Compound, Symmetry, System, Theory, Seebeck coefficient α with DOS-proportional scattering at an n-type carrier density of 10²⁰ cm⁻³ and 600 K [μV/K], "p-type Seebeck coefficient S (10²⁰ cm⁻³, 600 K, DOS-proportional scattering) [μV/K]"
rhombohedral SnS₂, R3̄m, "temperature: 600, doping: 20", scattering in proportion to the density of states in r2SCAN with spin-orbit coupling, -147, 334
hexagonal LiH, P6₃/mmc, "temperature: 600, bands: hse06, doping: 20", "Boltzmann transport with scattering in proportion to the density of states (r2SCAN's bands fitted to HSE06's, with spin-orbit coupling)", -124, 166
rhombohedral Ge₂TeBr₂, R3̄m, "temperature: 600, doping: 20", scattering in proportion to the density of states in r2SCAN with spin-orbit coupling, -149, 103
Li4BaSb2, P63/mmc, "temperature: 600, bands: hse06, doping: 20", "Boltzmann transport with scattering in proportion to the density of states (r2SCAN's bands fitted to HSE06's, with spin-orbit coupling)", -180, 74